Relaxed structures from a DFT study of Cr on Si's site at the C core of the basal 30° Shockley partial in SiC (P63mc)

They can include metastable forms and reference structures, such as a clean host or a free molecule. Learned potentials proposed many of the starting structures, and made any amorphous part.

The defect in the dipole's cell (C448CrSi447, charge -2, net moment 4 μB), relaxed in r2SCAN:
896
Lattice="19.1785 -20.1684 -0.681 18.2296 20.1684 0.7312 0 0 12.3107" pbc="T T T"
Si 20.816 -2.199 0.128
C 15.402 -0.327 0.074
C 17.268 -17.957 0.195
Si 20.842 -17.336 0.203
C 20.897 -5.353 0.239
Si 19.104 -4.728 0.223
C 19.053 -2.833 0.151
C 24.432 -2.8 0.183
Si 15.486 -2.214 0.179
Si 26.208 -2.137 0.196
C 15.552 -15.435 0.287
C 20.888 -15.442 0.256
Si 19.117 -14.811 0.263
C 19.141 -12.914 0.293
C 24.5 -12.923 0.322
Si 15.586 -12.288 0.324
Si 20.928 -12.292 0.295
C 15.593 -10.404 0.323
C 20.932 -10.398 0.304
Si 17.369 -9.772 0.301
Si 22.715 -9.764 0.327
C 12.032 -7.893 0.348
C 17.362 -7.879 0.281
C 22.706 -7.861 0.318
Si 15.581 -7.258 0.292
Si 20.918 -7.245 0.283
C 15.562 -5.374 0.262
Si 13.777 -4.748 0.297
Si 24.473 -4.697 0.278
C 13.74 -2.858 0.255
Si 10.242 -2.273 0.282
C 13.806 -12.904 0.363
C 10.257 -10.393 0.423
C 26.288 -10.401 0.39
Si 12.036 -9.772 0.371
Si 10.251 -7.279 0.409
Si 26.285 -7.212 0.395
C 10.248 -5.413 0.407
C 26.28 -5.298 0.36
Si 28.071 -9.769 0.456
C 28.066 -7.853 0.481
Si 8.479 -4.765 0.493
Si 29.895 -4.699 0.545
C 8.48 -2.891 0.534
C 31.672 -5.349 0.599
C 29.939 -2.801 0.605
C 3.214 -2.848 0.669
Si 5.001 -2.221 0.653
Si 31.753 -2.191 0.692
Cr 8.774 0.207 0.679
C 5.069 -0.333 0.76
C 31.878 -0.297 0.839
Si 3.333 0.308 0.783
Si 35.421 0.321 0.841
Si 30.142 0.344 0.911
C 3.426 2.201 0.885
C 30.201 2.242 1.026
Si 7.092 2.764 0.981
Si 33.74 2.845 0.963
C 7.087 4.692 1.016
Si 5.312 5.334 0.977
Si 7.113 7.857 1.05
C 8.885 2.232 1.099
Si 28.48 2.972 1.142
Si 10.692 5.295 1.14
Si 32.018 5.374 1.069
C 10.691 7.219 1.135
C 28.49 4.827 1.162
Si 26.71 5.42 1.239
C 26.709 7.296 1.23
Si 12.471 7.852 1.212
Si 28.488 7.905 1.17
C 12.465 9.757 1.22
Si 24.927 10.401 1.225
C 24.928 12.278 1.219
C 24.999 2.252 1.314
C 12.498 4.688 1.266
C 23.183 4.752 1.321
Si 16.074 5.349 1.329
Si 21.404 5.372 1.341
C 16.053 7.247 1.286
C 21.384 7.264 1.309
Si 17.827 7.876 1.305
Si 23.154 7.897 1.283
C 17.818 9.765 1.293
C 23.149 9.774 1.264
Si 14.248 10.39 1.264
Si 19.596 10.399 1.292
C 14.253 12.292 1.284
C 19.603 12.291 1.3
Si 12.472 12.923 1.251
Si 17.828 12.916 1.309
Si 23.158 12.908 1.268
C 17.851 14.804 1.341
C 23.17 14.783 1.301
Si 16.081 15.439 1.341
Si 21.411 15.432 1.338
Si 25.073 0.352 1.435
C 14.344 2.193 1.418
C 19.709 2.216 1.425
Si 12.517 2.784 1.355
Si 17.917 2.837 1.423
Si 23.223 2.865 1.37
C 17.867 4.727 1.358
C 16.129 17.334 1.403
Si 17.922 17.964 1.42
C 23.343 -0.297 1.524
Si 19.806 0.321 1.53
C 17.997 19.859 1.5
C 18.062 -0.321 1.567
Si 14.439 0.3 1.581
C 19.928 -17.958 1.727
Si 18.168 -17.329 1.743
C 16.394 -2.845 1.719
C 21.73 -2.823 1.69
Si 18.147 -2.209 1.677
Si 23.5 -2.182 1.686
C 12.653 -0.344 1.664
C 18.214 -15.439 1.797
Si 16.448 -14.806 1.825
Si 21.795 -14.816 1.804
C 21.817 -12.914 1.834
Si 18.253 -12.29 1.836
C 18.26 -10.401 1.839
Si 20.04 -9.769 1.839
C 14.693 -7.88 1.84
C 20.03 -7.872 1.823
Si 18.247 -7.252 1.813
C 18.225 -5.364 1.774
C 23.581 -5.334 1.819
Si 16.438 -4.736 1.783
Si 21.781 -4.718 1.772
C 27.206 -2.721 1.816
Si 12.816 -2.221 1.783
C 16.471 -12.913 1.855
Si 12.924 -12.274 1.912
Si 23.608 -12.296 1.857
C 12.928 -10.398 1.902
C 23.61 -10.395 1.873
Si 14.702 -9.769 1.863
Si 25.395 -9.761 1.919
C 25.387 -7.846 1.923
Si 12.91 -7.259 1.874
Si 23.597 -7.231 1.862
C 12.892 -5.376 1.853
Si 11.108 -4.74 1.923
Si 27.191 -4.655 1.905
C 11.059 -2.817 1.918
Si 9.364 -9.772 1.97
C 9.361 -7.9 1.953
Si 7.588 -7.27 2.016
Si 28.965 -7.224 2.037
C 7.595 -5.401 2.039
C 28.975 -5.316 2.053
Si 5.836 -4.745 2.104
Si 7.642 -2.212 2.129
Si 29.051 -2.159 2.145
Si 32.581 -4.722 2.162
C 5.861 -2.865 2.168
C 32.63 -2.824 2.23
Si 2.348 -2.207 2.22
Si 34.431 -2.2 2.269
C 7.691 -0.374 2.344
C 2.412 -0.313 2.301
Si 0.667 0.319 2.321
Si 6.003 0.286 2.315
Si 27.635 0.55 2.347
C 34.517 -0.306 2.369
Si 32.762 0.33 2.404
Si 4.348 2.821 2.445
C 29.273 -0.293 2.456
C 6.112 2.183 2.473
C 32.844 2.22 2.498
C 4.39 4.719 2.499
Si 9.777 2.757 2.644
Si 31.093 2.861 2.567
C 31.125 4.75 2.614
Si 8.006 5.311 2.575
C 8.008 7.231 2.596
C 27.62 2.369 2.705
C 9.803 4.686 2.668
Si 29.371 5.419 2.693
C 29.377 7.295 2.701
Si 9.794 7.849 2.664
C 9.788 9.76 2.686
Si 25.852 2.918 2.824
C 25.828 4.79 2.796
Si 13.391 5.329 2.805
Si 24.054 5.397 2.843
C 13.376 7.235 2.767
C 24.043 7.281 2.819
Si 15.152 7.866 2.814
Si 20.493 7.884 2.846
Si 25.818 7.904 2.775
C 15.145 9.761 2.809
C 20.486 9.769 2.829
C 25.815 9.775 2.755
Si 11.569 10.393 2.75
Si 16.925 10.394 2.83
Si 22.262 10.403 2.808
C 11.569 12.303 2.775
C 16.931 12.291 2.844
C 22.266 12.287 2.81
Si 15.153 12.916 2.833
Si 20.496 12.916 2.839
C 11.613 2.155 2.904
C 22.358 2.23 2.928
Si 15.236 2.822 2.946
Si 20.577 2.847 2.949
C 15.192 4.715 2.869
C 20.528 4.736 2.892
Si 18.744 5.36 2.889
C 18.721 7.255 2.851
C 15.177 14.808 2.864
C 20.514 14.8 2.872
Si 18.75 15.437 2.89
C 18.791 17.329 2.949
C 26.054 -0.247 2.989
Si 22.446 0.335 3.043
C 17.041 2.207 2.971
C 15.401 -0.332 3.115
C 20.702 -0.312 3.088
Si 17.145 0.311 3.079
C 19.051 -2.834 3.23
Si 15.485 -2.219 3.242
Si 20.813 -2.199 3.208
C 17.267 -17.956 3.273
Si 20.836 -17.332 3.279
C 20.885 -15.439 3.333
Si 19.115 -14.809 3.341
C 15.562 -5.375 3.336
C 20.896 -5.354 3.318
Si 19.103 -4.728 3.302
C 13.74 -2.865 3.311
C 24.448 -2.787 3.259
Si 26.236 -2.118 3.28
Si 11.751 0.266 3.26
C 15.552 -15.434 3.364
C 13.806 -12.904 3.44
C 19.14 -12.912 3.371
C 24.499 -12.921 3.4
Si 15.586 -12.288 3.4
Si 20.927 -12.291 3.373
C 15.592 -10.404 3.397
C 20.932 -10.398 3.382
Si 12.036 -9.772 3.446
Si 17.369 -9.772 3.378
Si 22.715 -9.765 3.405
C 12.032 -7.893 3.425
C 17.362 -7.879 3.357
C 22.705 -7.862 3.397
Si 15.581 -7.258 3.369
Si 20.918 -7.245 3.361
C 26.282 -5.298 3.436
Si 13.778 -4.752 3.369
Si 24.479 -4.69 3.355
C 10.257 -10.391 3.5
C 26.288 -10.4 3.469
Si 28.071 -9.768 3.534
Si 10.251 -7.28 3.474
Si 26.285 -7.212 3.472
C 10.247 -5.414 3.475
C 28.067 -7.853 3.558
Si 8.474 -4.78 3.575
Si 29.893 -4.7 3.628
C 8.47 -2.917 3.641
Si 10.216 -2.298 3.573
C 31.671 -5.349 3.677
C 3.212 -2.846 3.743
C 29.935 -2.802 3.695
Si 4.993 -2.21 3.724
Si 31.748 -2.187 3.776
C 5.036 -0.321 3.827
Si 8.56 0.268 3.846
C 31.858 -0.293 3.935
Si 3.31 0.314 3.855
Si 35.422 0.322 3.919
Si 30.102 0.352 4.006
C 3.418 2.207 3.962
Si 7.037 2.801 4.041
Si 33.74 2.846 4.041
C 8.814 2.152 4.119
C 30.204 2.24 4.11
C 7.081 4.702 4.092
Si 5.302 5.341 4.052
Si 32.019 5.375 4.146
Si 7.113 7.859 4.127
C 10.199 -0.495 4.158
Si 28.475 2.928 4.228
C 28.486 4.802 4.244
Si 10.701 5.313 4.217
C 10.696 7.229 4.218
Si 28.487 7.908 4.248
C 12.506 4.698 4.34
Si 26.712 5.415 4.317
C 26.71 7.293 4.307
Si 12.474 7.856 4.292
C 12.467 9.76 4.299
C 23.15 9.775 4.342
Si 14.249 10.392 4.342
Si 24.926 10.402 4.301
C 24.928 12.28 4.294
Si 12.472 12.923 4.329
Si 23.158 12.912 4.344
C 24.999 2.261 4.388
Si 12.535 2.798 4.423
Si 23.224 2.866 4.444
C 17.866 4.725 4.435
C 23.183 4.753 4.397
Si 16.074 5.347 4.406
Si 21.404 5.373 4.418
C 16.053 7.246 4.364
C 21.384 7.264 4.386
Si 17.827 7.875 4.383
Si 23.154 7.897 4.36
C 17.818 9.765 4.371
Si 19.596 10.399 4.37
C 14.253 12.293 4.362
C 19.602 12.291 4.378
Si 17.828 12.916 4.387
C 17.851 14.804 4.419
C 23.171 14.79 4.374
Si 16.081 15.439 4.419
Si 21.41 15.434 4.414
Si 25.113 0.37 4.496
C 14.361 2.194 4.492
C 19.706 2.215 4.503
Si 17.915 2.835 4.501
C 16.13 17.334 4.48
Si 17.922 17.965 4.499
C 18.044 -0.32 4.644
C 23.364 -0.289 4.584
Si 14.526 0.298 4.644
Si 19.797 0.32 4.608
C 17.997 19.859 4.58
C 12.837 -0.365 4.719
C 19.928 -17.958 4.806
Si 18.167 -17.329 4.822
Si 21.784 -4.717 4.849
C 16.384 -2.843 4.795
C 21.735 -2.82 4.765
Si 18.141 -2.208 4.754
Si 23.505 -2.174 4.759
C 18.214 -15.438 4.875
Si 16.447 -14.805 4.903
Si 21.792 -14.813 4.883
C 16.47 -12.912 4.932
C 21.817 -12.913 4.911
Si 18.253 -12.29 4.914
Si 23.608 -12.297 4.936
C 18.259 -10.401 4.917
Si 14.707 -9.776 4.941
Si 20.039 -9.769 4.917
C 14.705 -7.894 4.918
C 20.029 -7.872 4.901
Si 18.245 -7.252 4.89
Si 23.598 -7.231 4.938
C 12.927 -5.419 4.93
C 18.222 -5.364 4.852
C 23.583 -5.334 4.893
Si 16.434 -4.736 4.86
C 27.197 -2.731 4.897
Si 12.867 -2.255 4.858
Si 12.925 -12.274 4.988
C 12.929 -10.398 4.979
C 23.61 -10.395 4.952
Si 9.365 -9.769 5.047
Si 25.395 -9.761 4.997
C 9.364 -7.893 5.03
C 25.388 -7.846 5.001
Si 12.928 -7.283 4.952
Si 11.15 -4.831 4.999
Si 27.188 -4.658 4.983
C 11.164 -3.005 4.993
Si 7.587 -7.274 5.094
Si 28.965 -7.225 5.115
C 7.588 -5.407 5.118
C 28.973 -5.32 5.132
Si 5.829 -4.749 5.181
Si 32.583 -4.723 5.239
C 5.841 -2.867 5.244
Si 7.603 -2.237 5.197
Si 29.022 -2.148 5.224
C 32.635 -2.827 5.305
Si 2.351 -2.206 5.299
Si 34.433 -2.2 5.346
C 7.61 -0.351 5.333
C 2.417 -0.312 5.387
C 34.523 -0.306 5.444
Si 0.667 0.319 5.404
Si 5.922 0.301 5.385
C 29.161 -0.262 5.517
Si 32.773 0.331 5.473
C 6.097 2.191 5.545
Si 4.335 2.829 5.522
C 32.847 2.221 5.575
Si 31.097 2.864 5.641
C 4.387 4.722 5.576
Si 8.005 5.307 5.65
Si 9.793 2.737 5.701
C 9.801 4.659 5.721
C 31.126 4.751 5.691
C 8.01 7.226 5.673
Si 9.795 7.851 5.743
C 27.591 2.372 5.778
Si 29.372 5.421 5.762
C 13.377 7.234 5.846
C 29.378 7.296 5.775
C 9.787 9.761 5.765
C 25.816 9.777 5.832
Si 11.569 10.393 5.828
C 10.24 -0.517 5.904
Si 25.837 2.929 5.898
C 15.193 4.715 5.949
C 25.822 4.797 5.876
Si 13.393 5.327 5.886
Si 24.051 5.4 5.921
C 18.722 7.255 5.928
C 24.042 7.283 5.897
Si 15.153 7.865 5.892
Si 20.493 7.884 5.923
Si 25.818 7.905 5.851
C 15.144 9.761 5.887
C 20.486 9.77 5.907
Si 16.925 10.394 5.908
Si 22.262 10.404 5.886
C 11.569 12.303 5.853
C 16.931 12.291 5.921
C 22.267 12.29 5.887
Si 15.153 12.915 5.911
Si 20.496 12.917 5.917
C 15.178 14.807 5.942
C 20.515 14.801 5.949
C 25.948 -0.285 6.045
C 11.642 2.156 5.955
C 22.362 2.23 6.004
Si 15.236 2.822 6.026
Si 20.579 2.847 6.026
C 20.53 4.735 5.969
Si 18.746 5.36 5.966
Si 18.75 15.438 5.968
C 18.792 17.331 6.028
Si 22.458 0.335 6.11
Si 27.589 0.554 6.141
C 17.04 2.207 6.053
C 15.401 -0.33 6.222
C 20.71 -0.311 6.159
Si 11.868 0.262 6.178
Si 17.145 0.311 6.174
C 19.054 -2.834 6.304
C 24.432 -2.8 6.338
Si 15.49 -2.218 6.332
Si 20.817 -2.199 6.282
C 17.267 -17.956 6.352
Si 20.837 -17.334 6.36
C 15.551 -15.434 6.442
C 20.887 -15.442 6.411
Si 19.116 -14.81 6.419
C 19.141 -12.913 6.448
C 17.362 -7.88 6.436
Si 15.582 -7.26 6.447
Si 20.918 -7.245 6.438
C 15.564 -5.377 6.416
C 20.897 -5.354 6.394
Si 19.104 -4.729 6.378
Si 24.473 -4.696 6.433
C 13.746 -2.866 6.407
Si 26.208 -2.137 6.351
C 13.806 -12.904 6.518
C 24.503 -12.927 6.477
Si 15.585 -12.288 6.48
Si 20.928 -12.292 6.451
C 15.593 -10.405 6.477
C 20.932 -10.398 6.46
C 26.288 -10.402 6.546
Si 12.037 -9.774 6.526
Si 17.369 -9.772 6.456
Si 22.715 -9.765 6.483
C 12.034 -7.896 6.503
C 22.706 -7.861 6.474
C 26.28 -5.298 6.515
Si 13.781 -4.755 6.451
Si 10.249 -2.32 6.473
C 10.257 -10.393 6.577
Si 28.071 -9.768 6.613
C 28.066 -7.853 6.636
Si 10.251 -7.285 6.562
Si 26.284 -7.212 6.551
C 10.249 -5.421 6.559
Si 8.478 -4.783 6.643
Si 29.895 -4.699 6.701
C 8.486 -2.912 6.683
C 31.672 -5.349 6.754
C 3.216 -2.845 6.825
C 29.938 -2.801 6.76
Si 5 -2.217 6.811
Si 31.753 -2.191 6.847
Si 8.661 0.243 6.766
C 5.064 -0.327 6.922
Si 3.322 0.311 6.945
C 31.878 -0.297 6.994
Si 35.417 0.322 6.998
C 3.422 2.203 7.042
Si 30.142 0.344 7.067
Si 7.054 2.779 7.113
Si 33.739 2.846 7.119
Si 5.308 5.332 7.131
C 8.853 2.115 7.168
C 30.201 2.242 7.181
C 7.092 4.684 7.166
Si 32.018 5.375 7.225
Si 7.115 7.856 7.206
Si 28.48 2.971 7.297
C 28.49 4.827 7.317
Si 10.697 5.292 7.293
C 10.692 7.214 7.291
Si 28.488 7.905 7.325
C 12.501 4.686 7.418
Si 26.71 5.42 7.394
C 16.054 7.247 7.441
C 26.708 7.296 7.385
Si 12.472 7.852 7.368
Si 23.153 7.897 7.438
C 12.465 9.756 7.376
C 17.818 9.765 7.449
C 23.149 9.774 7.419
Si 14.248 10.39 7.42
Si 19.597 10.399 7.448
Si 24.926 10.399 7.379
C 14.253 12.292 7.44
C 24.927 12.277 7.372
Si 12.472 12.923 7.407
Si 23.159 12.911 7.422
C 24.999 2.252 7.469
Si 12.524 2.784 7.507
Si 23.223 2.865 7.525
C 17.868 4.727 7.512
C 23.183 4.752 7.476
Si 16.077 5.349 7.483
Si 21.404 5.372 7.496
C 21.384 7.264 7.464
Si 17.828 7.876 7.461
C 19.602 12.291 7.455
Si 17.828 12.916 7.465
C 17.85 14.804 7.497
C 23.172 14.79 7.454
Si 16.081 15.439 7.497
Si 21.411 15.433 7.493
Si 25.073 0.353 7.591
C 14.348 2.19 7.572
C 19.71 2.216 7.579
Si 17.919 2.837 7.578
C 16.128 17.334 7.559
Si 17.92 17.965 7.577
C 18.066 -0.321 7.718
C 23.343 -0.297 7.679
Si 14.461 0.296 7.736
Si 19.809 0.32 7.683
C 17.992 19.859 7.659
C 21.73 -2.823 7.845
Si 18.15 -2.209 7.831
Si 23.5 -2.182 7.842
C 12.687 -0.356 7.812
C 19.929 -17.959 7.884
Si 18.169 -17.329 7.899
C 18.226 -5.365 7.929
Si 16.44 -4.738 7.938
Si 21.781 -4.718 7.928
C 16.397 -2.847 7.872
Si 12.832 -2.238 7.937
C 18.215 -15.439 7.953
Si 16.448 -14.806 7.981
Si 21.798 -14.82 7.96
C 16.471 -12.913 8.01
C 21.82 -12.917 7.989
Si 18.253 -12.291 7.992
Si 23.61 -12.299 8.014
C 18.26 -10.402 7.995
C 23.61 -10.397 8.029
Si 14.703 -9.772 8.019
Si 20.04 -9.769 7.995
C 14.697 -7.884 7.996
C 20.031 -7.872 7.979
Si 12.914 -7.268 8.03
Si 18.247 -7.253 7.968
Si 23.597 -7.232 8.018
C 12.899 -5.387 8.008
C 23.582 -5.334 7.974
C 27.206 -2.721 7.971
Si 12.924 -12.275 8.067
C 12.928 -10.4 8.057
Si 9.364 -9.775 8.124
Si 25.395 -9.763 8.075
C 9.362 -7.905 8.107
C 25.387 -7.847 8.079
Si 11.117 -4.767 8.079
Si 27.191 -4.655 8.06
C 11.081 -2.858 8.068
Si 7.588 -7.277 8.17
Si 28.965 -7.224 8.193
C 7.596 -5.41 8.191
C 28.975 -5.317 8.209
Si 5.84 -4.748 8.259
Si 32.581 -4.722 8.318
C 5.875 -2.86 8.321
Si 7.67 -2.255 8.271
Si 29.051 -2.159 8.3
C 32.63 -2.825 8.385
Si 2.348 -2.207 8.376
Si 34.43 -2.2 8.425
C 7.827 -0.371 8.351
C 2.41 -0.314 8.458
C 34.516 -0.306 8.526
Si 0.665 0.319 8.479
Si 6.034 0.277 8.454
Si 27.635 0.55 8.502
C 29.273 -0.293 8.611
Si 32.761 0.33 8.56
C 6.13 2.17 8.62
Si 4.353 2.812 8.601
C 32.843 2.22 8.653
Si 31.092 2.861 8.722
C 4.397 4.71 8.654
Si 8.005 5.299 8.732
Si 9.782 2.712 8.802
C 9.796 4.642 8.798
C 31.125 4.75 8.77
Si 29.37 5.418 8.848
C 8.01 7.22 8.751
Si 9.794 7.846 8.819
C 9.787 9.757 8.841
C 27.62 2.369 8.86
C 13.377 7.233 8.921
C 29.377 7.294 8.856
Si 25.817 7.903 8.93
C 25.815 9.774 8.91
Si 11.569 10.392 8.906
C 11.569 12.302 8.931
C 11.621 2.134 9.046
Si 25.852 2.918 8.979
C 15.194 4.715 9.022
C 20.528 4.736 9.047
C 25.827 4.79 8.952
Si 13.393 5.327 8.96
Si 18.745 5.36 9.045
Si 24.054 5.397 8.999
C 18.722 7.255 9.006
C 24.043 7.28 8.975
Si 15.153 7.865 8.969
Si 20.493 7.884 9.001
C 15.144 9.76 8.965
C 20.486 9.769 8.985
Si 16.925 10.394 8.986
Si 22.262 10.403 8.963
C 16.931 12.291 8.999
C 22.267 12.288 8.964
Si 15.152 12.915 8.988
Si 20.496 12.916 8.994
C 15.177 14.808 9.02
C 20.515 14.8 9.026
Si 18.75 15.437 9.045
C 26.054 -0.247 9.144
C 17.045 2.207 9.125
C 22.358 2.23 9.083
Si 15.241 2.824 9.101
Si 20.577 2.847 9.105
C 18.791 17.329 9.104
C 20.702 -0.311 9.243
Si 17.157 0.311 9.232
Si 22.446 0.335 9.198
C 15.421 -0.333 9.267
C 17.268 -17.956 9.429
Si 20.844 -17.337 9.436
C 19.051 -2.834 9.386
C 24.448 -2.787 9.415
Si 15.492 -2.219 9.398
Si 20.814 -2.199 9.363
Si 26.235 -2.118 9.435
Si 11.818 0.243 9.403
C 15.552 -15.434 9.519
C 20.889 -15.444 9.489
Si 19.118 -14.812 9.497
C 19.142 -12.914 9.526
Si 20.929 -12.294 9.529
C 20.932 -10.399 9.537
Si 17.37 -9.772 9.533
C 17.363 -7.88 9.512
Si 15.583 -7.26 9.525
Si 20.918 -7.245 9.517
C 15.565 -5.377 9.492
C 20.896 -5.354 9.473
Si 13.782 -4.756 9.526
Si 19.103 -4.728 9.457
Si 24.479 -4.69 9.51
C 13.748 -2.869 9.467
C 13.807 -12.905 9.596
C 24.502 -12.928 9.555
Si 15.586 -12.289 9.556
C 15.593 -10.405 9.553
C 26.288 -10.404 9.623
Si 12.037 -9.775 9.602
Si 22.715 -9.766 9.56
C 12.035 -7.898 9.581
C 22.705 -7.863 9.552
Si 10.253 -7.291 9.631
Si 26.285 -7.212 9.627
C 10.251 -5.431 9.63
C 26.282 -5.299 9.591
C 10.257 -10.392 9.656
Si 28.071 -9.77 9.69
C 28.066 -7.854 9.713
Si 8.48 -4.797 9.728
Si 10.243 -2.338 9.702
C 31.671 -5.35 9.833
Si 29.893 -4.7 9.783
C 8.486 -2.943 9.782
C 3.216 -2.847 9.895
C 29.934 -2.803 9.85
Si 5.003 -2.218 9.882
Si 31.747 -2.187 9.932
C 5.07 -0.329 9.961
Si 8.616 0.224 10.021
Si 3.332 0.309 10.001
C 31.857 -0.293 10.091
Si 35.422 0.321 10.075
C 3.431 2.2 10.118
C 10.272 -0.538 10.205
Si 30.101 0.353 10.162
Si 7.054 2.779 10.207
Si 33.74 2.846 10.196
C 7.089 4.686 10.248
Si 5.31 5.331 10.212
C 8.827 2.118 10.272
C 30.204 2.24 10.265
Si 32.019 5.374 10.302
Si 7.115 7.854 10.284
Si 28.474 2.928 10.384
C 28.486 4.802 10.399
Si 10.697 5.291 10.369
C 10.693 7.215 10.364
Si 12.472 7.85 10.444
Si 28.487 7.907 10.403
C 24.999 2.261 10.544
C 12.506 4.69 10.488
Si 26.712 5.415 10.473
C 16.052 7.246 10.52
C 21.384 7.264 10.542
C 26.709 7.293 10.463
Si 17.826 7.875 10.539
Si 23.154 7.897 10.515
C 12.465 9.755 10.453
C 17.818 9.765 10.526
C 23.15 9.774 10.497
Si 14.248 10.389 10.498
Si 19.596 10.399 10.525
Si 24.927 10.401 10.457
C 14.253 12.292 10.517
C 19.603 12.291 10.533
C 24.929 12.279 10.451
Si 12.472 12.923 10.484
Si 17.828 12.915 10.543
Si 23.159 12.909 10.498
C 23.172 14.785 10.526
C 14.368 2.196 10.643
Si 12.536 2.791 10.581
Si 23.224 2.866 10.6
C 17.866 4.726 10.591
C 23.182 4.753 10.553
Si 16.074 5.347 10.562
Si 21.404 5.373 10.574
C 17.851 14.804 10.575
Si 16.081 15.438 10.574
Si 21.412 15.433 10.568
C 16.13 17.333 10.635
C 23.364 -0.289 10.739
Si 25.113 0.37 10.651
C 19.707 2.215 10.659
Si 17.915 2.835 10.657
Si 17.922 17.964 10.654
C 17.998 19.859 10.736
C 18.047 -0.319 10.803
Si 14.551 0.301 10.797
Si 19.798 0.32 10.764
C 21.734 -2.82 10.921
Si 18.142 -2.207 10.911
Si 23.505 -2.174 10.914
C 12.879 -0.358 10.865
C 19.933 -17.961 10.96
Si 18.171 -17.331 10.977
C 18.216 -15.44 11.03
Si 21.798 -14.819 11.039
Si 18.245 -7.252 11.046
C 18.222 -5.364 11.007
C 23.583 -5.334 11.048
Si 16.434 -4.735 11.017
Si 21.783 -4.717 11.004
C 16.385 -2.842 10.953
Si 12.868 -2.25 11.011
Si 16.448 -14.806 11.059
C 16.471 -12.913 11.088
C 21.819 -12.916 11.066
Si 12.925 -12.274 11.144
Si 18.253 -12.291 11.069
Si 23.61 -12.298 11.092
C 12.929 -10.398 11.136
C 18.259 -10.402 11.072
C 23.61 -10.396 11.106
Si 14.708 -9.777 11.097
Si 20.039 -9.769 11.072
C 14.707 -7.896 11.074
C 20.029 -7.872 11.057
Si 12.93 -7.285 11.108
Si 23.598 -7.231 11.093
C 12.931 -5.423 11.086
Si 27.188 -4.658 11.138
C 11.173 -3.024 11.138
C 27.197 -2.731 11.052
Si 9.366 -9.77 11.204
Si 25.395 -9.762 11.152
C 9.365 -7.895 11.188
C 25.388 -7.846 11.155
Si 11.153 -4.84 11.155
Si 7.589 -7.273 11.253
Si 28.965 -7.226 11.27
C 7.591 -5.407 11.276
C 28.973 -5.321 11.287
Si 5.826 -4.759 11.338
Si 7.599 -2.259 11.331
Si 32.583 -4.723 11.394
C 5.833 -2.891 11.399
Si 29.022 -2.148 11.379
C 7.605 -0.444 11.37
C 32.635 -2.827 11.461
Si 2.356 -2.208 11.453
Si 34.433 -2.201 11.501
C 2.431 -0.315 11.533
Si 5.979 0.275 11.546
C 34.524 -0.306 11.599
Si 0.676 0.317 11.555
Si 32.773 0.331 11.629
C 29.16 -0.262 11.672
C 6.123 2.172 11.708
C 32.847 2.221 11.73
Si 4.358 2.815 11.682
C 4.394 4.714 11.733
C 10.31 -0.531 11.841
Si 31.097 2.863 11.796
C 31.126 4.751 11.846
Si 8.009 5.297 11.813
C 8.01 7.222 11.829
C 27.591 2.372 11.933
Si 9.795 2.706 11.903
C 9.804 4.656 11.872
Si 29.372 5.421 11.918
C 29.378 7.295 11.931
Si 9.794 7.845 11.895
C 9.787 9.758 11.918
C 25.822 4.797 12.031
Si 13.388 5.323 12.041
C 13.374 7.231 12
Si 15.151 7.864 12.047
Si 25.818 7.905 12.007
C 15.144 9.759 12.042
C 25.816 9.777 11.988
Si 11.569 10.391 11.983
Si 22.262 10.403 12.041
C 11.569 12.302 12.008
C 22.267 12.288 12.042
C 11.656 2.158 12.109
Si 25.837 2.929 12.054
C 15.191 4.715 12.105
C 20.529 4.736 12.125
Si 18.745 5.36 12.122
Si 24.051 5.4 12.076
C 18.722 7.255 12.084
C 24.042 7.283 12.052
Si 20.493 7.884 12.079
C 20.486 9.769 12.062
Si 16.925 10.394 12.063
C 16.931 12.291 12.077
Si 15.153 12.915 12.066
Si 20.497 12.916 12.072
C 15.178 14.807 12.097
C 20.516 14.8 12.104
Si 18.751 15.437 12.123
C 25.948 -0.285 12.2
C 17.04 2.208 12.209
C 22.362 2.23 12.16
Si 15.234 2.823 12.183
Si 20.579 2.847 12.182
C 18.795 17.33 12.182
C 20.71 -0.311 12.316
Si 11.859 0.264 12.309
Si 17.146 0.312 12.334
Si 22.457 0.335 12.266
Si 27.589 0.554 12.297
